First-principles data

When barium platinum iridium oxide (BaPtIrO6) in P312 is calculated with r2SCAN, the rms displacement along one axis at 298 K (Ba) is 0.097 Å, the rms displacement along one axis at 298 K (Pt) is 0.074 Å, the rms displacement along one axis at 298 K (Ir) is 0.075 Å and the rms displacement along one axis at 298 K (O) is 0.101 Å. When LaCrO3 in Pnma (at 300 K) is calculated with r²SCAN+U, the cubic forces at classical thermal displacements percent of harmonic is 13, the four phonon percent of heat carrying phonons scattering is 6 and the tunnelling percent of conductivity is 7. We ran r²SCAN+rVV10 on BaMg5Bi4 intermetallic in P-3m1 (300 K) and found that its cubic forces at classical thermal displacements percent of harmonic is 24, its four phonon percent of heat carrying phonons scattering is 14 and its tunnelling percent of conductivity is 11. When Sr6SbP3 in P21/m is calculated with r²SCAN and r²SCAN+rVV10, the highest polar longitudinal frequency is 277 cm-1.